barium sulfide (BaS2) (space group Immm) by r2SCAN+rVV10 → convex hull distance ΔE_hull 49 meV per atom, E_coh per atom 4.44 eV atom⁻¹, density ρ 3.71 g/cm^3 [measured: BaS2 (YbS2 type, C2/c): density 3.84 g/cm³ (single crystal, X-ray density, X-ray diffraction)]
CsPbMnCl6 (space group P1) by r2SCAN+U+rVV10 → absolute difference between majority- and minority-spin VBM energies 0.50 eV, opposite-spin conduction band edge above the CBM 2.42 eV